Within DFT (PBE), columbite TiO₂ (+1.6% uniaxial deformation along [001], cell otherwise fixed) is found to have an avg. NN distance rNN of 1.887 Å, a distance from titanium to the closest atom in its first coordination shell of 1.887 Å and a first-shell Ti bond distance (max.) of 2.130 Å.
Within DFT (PBE), In₂PSb in P3m1, No. 156 (using the In₂PAs cell parameters) is found to have an avg. NN distance rNN of 2.569 Å and an average of the 4 shortest interatomic distances from the Sb site of 2.720 Å.
A sheet of VNi3Te8 (+1.5% biaxial strain in its plane) was studied in DFT (PBEsol), where its avg. NN distance rNN equals 2.553 Å, its vertical distance between the top and bottom atoms equals 3.271 Å, its distance from nickel to the closest atom in its first coordination shell equals 2.520 Å and its first-shell Ni bond distance (max.) equals 2.581 Å.
TaScSn₂O₆ in Fm3̄m, No. 225 (using the Sn₂FeTaO₆ cell parameters) was studied in DFT (PBEsol), where its avg. NN distance rNN equals 2.128 Å and its average of the 6 shortest interatomic distances from the Sc site equals 2.018 Å.
ZnLiC₁₂ in P6/mmm, No. 191 (+1.6% (112̄0) biaxial strain, out-of-plane dimension fixed) was studied in DFT (PBE), where its avg. NN distance rNN equals 1.709 Å, its distance from carbon to the closest atom in its first coordination shell equals 1.437 Å and its first-shell C bond distance (max.) equals 1.448 Å.
Within DFT (PBEsol), BaS in Fm3̄m, No. 225 (using the PbS cell parameters) is found to have an avg. NN distance rNN of 2.951 Å and an average of the 6 shortest interatomic distances from the Ba site of 2.951 Å.
CuInSe2 in P3m1 (+2% biaxial strain in the (0001) plane, other dimensions held) was studied in DFT (PBEsol), where its avg. NN distance rNN equals 2.483 Å, its distance from selenium to the closest atom in its first coordination shell equals 2.433 Å and its first-shell Se bond distance (max.) equals 2.694 Å.
Sn₃Se₂ in P2₁/m, No. 11 (using the Sn₃Te₂ cell parameters) was studied in DFT (PBE), where its avg. NN distance rNN equals 2.830 Å and its average of the 5 shortest interatomic distances from the Se site equals 3.032 Å.
Within DFT (PBE), Ag₄Pt₄CoFe₃ in Pmm2, No. 25 (using the Fe₃CoPt₄Ni₄ cell parameters) is found to have an avg. NN distance rNN of 2.588 Å and an average of the 12 shortest interatomic distances from the Ag site of 2.648 Å.
Within PBE+D3(BJ), monoclinic InSe in C2/m, No. 12 (+2.25% (010) biaxial strain, out-of-plane dimension fixed) is found to have an avg. NN distance rNN of 2.722 Å, a distance from indium to the closest atom in its first coordination shell of 2.722 Å and a first-shell In bond distance (max.) of 2.860 Å.
Within DFT (PBEsol), wurtzite AlSb in P63mc (+4.5% shear strain between [1-100] and [0001]) is found to have an avg. NN distance rNN of 2.660 Å, a distance from antimony to the closest atom in its first coordination shell of 2.658 Å and a first-shell Sb bond distance (max.) of 2.681 Å.
SnO₂ in P4₂/mnm, No. 136 (using the IrO₂ cell parameters) was studied in DFT (PBEsol), where its avg. NN distance rNN equals 1.934 Å and its average of the 6 shortest interatomic distances from the Sn site equals 1.975 Å.
W4S7Se in P3m1 (+1% biaxial strain in the (0001) plane, other dimensions held) was studied in PBE+D3(BJ), where its avg. NN distance rNN equals 2.426 Å, its distance from tungsten to the closest atom in its first coordination shell equals 2.410 Å and its first-shell W bond distance (max.) equals 2.529 Å.
Within DFT (PBEsol), GeCSe₄ in C2/m, No. 12 (using the SnCSe₄ cell parameters) is found to have an avg. NN distance rNN of 2.118 Å and an average of the 7 shortest interatomic distances from the Ge site of 2.994 Å.
epsilon-SnAg₃ (+2.25% uniaxial deformation along [100], cell otherwise fixed) was studied in DFT (PBE), where its avg. NN distance rNN equals 2.980 Å, its distance from silver to the closest atom in its first coordination shell equals 2.972 Å and its first-shell Ag bond distance (max.) equals 3.076 Å.
Al₈Cu₂NiTi in P422, No. 89 (+2.4% (110) biaxial strain, out-of-plane dimension fixed) was studied in DFT (PBEsol), where its avg. NN distance rNN equals 2.551 Å, its distance from copper to the closest atom in its first coordination shell equals 2.532 Å and its first-shell Cu bond distance (max.) equals 2.655 Å.